DFT results

formula  system  functional  remark  Ru 3d5/2 core-level binding energy relative to EF (calibrated against one experimental peak) [eV]  Ru 3d5/2 CLS relative to the substrate component [eV]
O(2×2)/Ru(0001) surface with hcp-site O at 1/4 ML coverage  surface Ru atom (bonded to 9 Ru, and to F of the adsorbate; 1.2 Å below the adsorbate-free surface's top heavy atom) beside intact adsorbed ClF3, coverage 0.99 per nm²  PBEsol ΔSCF on r²SCAN+rVV10 geometries  its lab check passed, but had no case like this; partly dissociated, with a bond stretched by over 18%; at best metastable, as a reacted form is lower  279.87  -0.12